First-principles data

In2CS (No. 156), +1% biaxial strain in the (0001) plane / MACE-MPA-0 (machine-learned potential) / lowest optical phonon at the zone centre (negative if imaginary): 50.22 cm⁻¹